First-principles data

optB88-vdW//r2SCAN+rVV10 predicts that MoO2Cl2 adsorbed on a full inhibitor layer of 1,3-diisopropylimidazol-2-ylidene (bound by IiPr + H* → C9H17N2*; 0.7 per nm²) on a-SiO2 (4.1 OH/nm²) (lateral cell area: 1.45 nm²) (remark: not checked against measurements; one patch of a glass that a learned potential made; the slab has a lower form) has a molecular adsorption energy (negative if bound) of -1.51 eV.

HSE06-D3(BJ)//r2SCAN+rVV10 predicts that the etch step H2O2(g) → H2O (near the surface, with no covalent bond to it) + O (on the site's own Si and its neighbour Si), with the surface's Si-Si (the named bond) parted (the first reaction of H2O2 near the Si-Si dimer bond of (*Ge)(*Si)(*SiH)SiH; Ge in place of one of the site's Si neighbours) on H-terminated Si(100)-(2×1), one H per dimer atom (lateral cell area of 1.18 nm²) (remark: r2SCAN+rVV10 missed its lab check on barriers; another bond may react more easily) has a forward activation barrier starting from the adsorbed reactant of 1.11 eV, an energy of the TS referenced to the separated reactants of 0.91 eV, an activation barrier in the reverse direction of 6.16 eV and an effective activation energy E_a,eff (largest uphill climb from any state to a later one) of 1.11 eV.

r2SCAN+rVV10 predicts that a C atom (bonded to 3 H and Al) of intact adsorbed AlMeCl2 on clean RuAl(110) (areal coverage of 1.00 per square nanometer) (remark: at best metastable, as a reacted form is lower) has a bond length d(C-H) of 1.09 Å, a bond length d(C-Al) of 1.95 Å and a vertical distance above the highest heavy atom of the adsorbate-free surface of 3.3 Å.

r2SCAN-D4/SMD//B3LYP-D4 with 12 explicit outer waters gives the aqueous equilibrium [WO4]²⁻ + C6H6O2 ⇌ [WO3(C6H4O2)(H2O)]²⁻ (ligand, in any protonation state: catecholate) (remark: not checked against measurements, and ωB97M-V/SMD's mean absolute error on binding constants is 1.8 log units) a log10 equilibrium constant (25 °C) of 4.8.

LAK on r2SCAN geometries gives a Ga atom (neighbours O at 1.80, 1.81, 1.83 and 1.93 Å; nearest metal Ga at 2.85 Å; 1.8 Å from the defect) at an O vacancy (charge +2; the missing O was bonded to 2 Ga and 1 Zn; nearest metals Ga at 1.8 Å, Zn at 2.0 Å, Ga at 2.1 Å, Ga at 3.3 Å and Ga at 3.7 Å) in InGaZnO4 (amorphous, low density, 5.53 g/cm³) (remark: such values missed their lab check; a learned potential made the glass) a NQCC C_Q for Ga-71 of 23.2 MHz and an EFG asymmetry parameter η of 0.56.

DFT (r2SCAN) predicts that the Al–O complex (AlSi–ON) in β-Si3N4 (charge 0, on the N site with 3 Si at 1.73 Å, atom: N with 2 Si at 1.69 to 1.70 Å and 1 Al at 1.81 Å, 1.8 Å from the defect) has a net Bader charge on N in the ground state of -2.32 e and a Δq_Bader(N) relative to the pristine bulk of -0.01 e.

harmonic transition-state theory on optB88-vdW//rev-vdW-DF2 predicts that *CH3C(CH3)N → *CH3C(CH2)N + *H over Mo(110) (remark: the same calculation in rev-vdW-DF2 missed its lab check on barriers) has a log10 of the forward rate coefficient in s⁻¹ at 200 °C of 7.3, a log10 of the forward rate coefficient in s⁻¹ at 300 °C of 8.2, a log10 of the forward rate coefficient in s⁻¹ at 400 °C of 8.9 and a log10 of the backward rate constant in site⁻¹ s⁻¹ at 300 °C and unit coverages of 2.9.

PBE0-D3(BJ)//ωB97X-D3(BJ) predicts that the electron-induced dipolar dissociation of gaseous WH2Cl3 into H⁻ and WHCl3⁺ (remark: not checked against measurements; a structure keeps a stray imaginary mode) has a 0 K thermochemical threshold energy of 9.76 eV.